Simulation summary

OH-terminated monoclinic HfO2(-111) (2.3 terminal and 2.3 bridging OH nm⁻²), reaction MoO2Cl2 → MoO2Cl* + Cl* at a full inhibitor layer of butanethiol (bound by BuSH + OH* → C4H9S* + H2O; 3.8 per nm²), 1.31 nm² cell by ωB97M-V//r2SCAN+rVV10 (remark: not checked against measurements; in the adsorbed product the ligand only bridges to the surface) => reaction energy to the adsorbed products, relative to the separated reactants -1.33 eV
OH/H-terminated Si(100)-(2×1) (one of each per dimer, all OH on the same side of the dimer row), reaction O-H* + Hf(NEtMe)4 → O-Hf(NEtMe)3* + HNEtMe (Hf(NEtMe)4 = tetrakis(ethylmethylamido)hafnium), 1.18 nm² cell by HSE06-D3(BJ)//r2SCAN+rVV10 (remark: not checked against measurements) => reaction energy to the adsorbed products, relative to the separated reactants -2.59 eV, net reaction energy with reactants and products at infinite separation -1.81 eV, energy required to desorb the gaseous product 0.79 eV
bare TiN(100), reaction MoCl5 → MoCl4* + Cl* at a full inhibitor layer of ethanethiol (bound by EtSH → C2H5S* + ½ H2; 5.0 per nm²), less one molecule per cell,, 1.78 nm² cell by rev-vdW-DF2//r2SCAN+rVV10 (remark: not checked against measurements) => reaction energy to the adsorbed products, relative to the separated reactants -2.72 eV
bare ruthenium(0001), reaction [C6H5S]* + Ru(tmm)(CO)3 → [C6H5S]Ru(tmm)(CO)2* + CO (Ru(tmm)(CO)3 = tricarbonyl(trimethylenemethane)ruthenium) at a full inhibitor layer of benzenethiol (bound by PhSH → C6H5S* + ½ H2; 1.9 per nm²), 1.57 nm² cell by optB88-vdW//r2SCAN+rVV10 (remark: not checked against measurements) => reaction energy to the adsorbed products, relative to the separated reactants -1.30 eV, net reaction energy with reactants and products at infinite separation 0.29 eV
OH-terminated a-MoO3 (4.1 OH/nm²) as a model for molybdenum native oxide, reaction O-H* + Hf(NMe2)4 → O-Hf(NMe2)3* + HNMe2 (Hf(NMe2)4 = tetrakis(dimethylamido)hafnium) at a full inhibitor layer of pyridine (bound by pyridine → C5H4N* + H*; 2.0 per nm²), 1.46 nm² cell by HSE06-D3(BJ)//r2SCAN+rVV10 (remark: not checked against measurements; its electronic state is in doubt; one patch of a glass that a learned potential made) => net reaction energy with reactants and products at infinite separation -1.60 eV
low-cristobalite SiO2(101) carrying 4.9 surface-bound NH2 species per nm², reaction Ru(tmm)(CO)3 → Ru(tmm)(CO)2* + CO (Ru(tmm)(CO)3 = tricarbonyl(trimethylenemethane)ruthenium), 1.63 nm² cell by rev-vdW-DF2//r2SCAN+rVV10 (remark: not checked against measurements; the slab has a lower form; the surface is metastable, as it has a lower form) => reaction energy to the adsorbed products, relative to the separated reactants 0.46 eV, net reaction energy with reactants and products at infinite separation 0.53 eV, energy required to desorb the gaseous product 0.07 eV
bare copper(111), reaction Ru(PhEt)(Et-chd) → Ru(Et-chd)* + PhEt* (Ru(PhEt)(Et-chd) = (1-ethyl-1,4-cyclohexadiene)(ethylbenzene)ruthenium) at a full inhibitor layer of acetylacetone (enol) (bound by Hacac → C5H7O2* + ½ H2; 2.7 per nm²), less one molecule per cell,, 1.48 nm² cell by optB88-vdW//r2SCAN+rVV10 (remark: not checked against measurements; the inhibitors move aside, over an unknown barrier) => reaction energy to the adsorbed products, relative to the separated reactants -1.18 eV
bare tungsten(110), reaction [C6H5N]H* + SiH3(NSi2H6) → [C6H5N]SiH3* + disilazane at a full inhibitor layer of aniline (bound by aniline → C6H6N* + ½ H2; 2.7 per nm²), 1.48 nm² cell by r2SCAN+rVV10 (remark: not checked against measurements; other bonds change too) => reaction energy to the adsorbed products, relative to the separated reactants -1.52 eV, net reaction energy with reactants and products at infinite separation -0.90 eV
bare cobalt(0001), reaction MoO2Cl2 → MoOCl2* + O* at a full inhibitor layer of butylphosphonic acid (bound by BuPO3H2 → PC4H10O3* + ½ H2; 5.4 per nm²), 1.47 nm² cell by r2SCAN+rVV10 (remark: not checked against measurements; the inhibitors move aside, over an unknown barrier) => reaction energy to the adsorbed products, relative to the separated reactants 0.59 eV
amorphous Al2O3 surface with an OH density of 7.2 nm⁻², reaction O-[C10H23Si]* + MoO2Cl2 → O-MoOCl2(O[C10H23Si])* at a full inhibitor layer of (dimethylamino)dimethyl(octyl)silane (bound by SiMe2(nOct)(NMe2) + H* → SiC10H23* + C2H7N; 2.7 per nm²), 1.11 nm² cell by ωB97M-V//r2SCAN+rVV10 (remark: not checked against measurements; one patch of a glass that a learned potential made; the slab has a lower form) => reaction energy to the adsorbed products, relative to the separated reactants -1.01 eV
bare CoSi2(111), ending in a Si-Co-Si trilayer, reaction MoCl5 → MoCl4* + Cl* at a full inhibitor layer of (dimethylamino)trimethylsilane (bound by SiMe3(NMe2) → SiC5H14N* + H*; 2.7 per nm²), less one molecule per cell,, 1.10 nm² cell by r2SCAN+rVV10 (remark: not checked against measurements) => reaction energy to the adsorbed products, relative to the separated reactants -2.98 eV
H-passivated Ge(100)-2×1 with each dimer atom bonded to one H, reaction Ge-H* + Hf(NMe2)4 → Ge-NMe2* + HfH(NMe2)3 (Hf(NMe2)4 = tetrakis(dimethylamido)hafnium), 1.28 nm² cell by optB88-vdW//r2SCAN+rVV10 (remark: not checked against measurements) => reaction energy to the adsorbed products, relative to the separated reactants -0.11 eV, net reaction energy with reactants and products at infinite separation 0.75 eV, energy required to desorb the gaseous product 0.86 eV
hydroxylated monoclinic ZrO2(-111) with 4.5 bridging OH nm⁻², reaction O-H* + Ru(EtCp)(dmpd) → O-Ru(dmpd)* + EtCpH (Ru(EtCp)(dmpd) = (2,4-dimethylpentadienyl)(ethylcyclopentadienyl)ruthenium), 1.33 nm² cell by HSE06-D3(BJ)//r2SCAN+rVV10 (remark: not checked against measurements) => reaction energy to the adsorbed products, relative to the separated reactants 0.07 eV, net reaction energy with reactants and products at infinite separation 1.61 eV, energy required to desorb the gaseous product 1.54 eV
AlN(0001), with NH2 on three in four of the top Al atoms and NH3 on the rest, carrying the product of Mo(PhEt)2 → Mo(PhEt)* + PhEt, reaction Mo(PhEt)* + H2 → Mo(H2)* + PhEt (with the co-reactant's H-H bond parted), 1.00 nm² cell by HSE06-D3(BJ)//r2SCAN+rVV10 (remark: not checked against measurements; its electronic state is in doubt; the polar slab has an unscreened field; the precursor's own reaction is doubtful) => net reaction energy with reactants and products at infinite separation 1.53 eV
native oxide of Co metal (wurtzite CoO(0001) model, 5.7 bridging OH groups per nm²), reaction Mo(cht)(CO)3 → C10H7MoO3* + H* (by C-H scission, and then H2O leaves to the gas, taking the surface's OH with it; Mo(cht)(CO)3 = tricarbonyl(cycloheptatriene)molybdenum), 1.40 nm² cell by r2SCAN+rVV10 (remark: not checked against measurements) => reaction energy to the adsorbed products, relative to the separated reactants -0.51 eV, net reaction energy with reactants and products at infinite separation 0.45 eV, energy required to desorb the gaseous product 0.95 eV